Calculated properties

Reacted Hf(MeCp)2Me(OMe) (split into C13H17HfO (on Mo and O) and CH3 (on Mo)) on p(2×1)-O/Mo(110) (0.5 ML, threefold hollow) (0.55 nm⁻² coverage) was studied in r²SCAN on r²SCAN+rVV10 geometries (remark: other products may be lower), where its WF after adsorption equals 3.76 eV.